| crystal | space group | case | functional | mean distance from Te to its 3 nearest neighbours [Å] | mean distance from Se to its 3 nearest neighbours [Å] |
|---|---|---|---|---|---|
| SnGeTeSe | Cm, No. 8 | m/n superlattice, m = 2, n = 2 | PBE | 3.032 | 2.742 |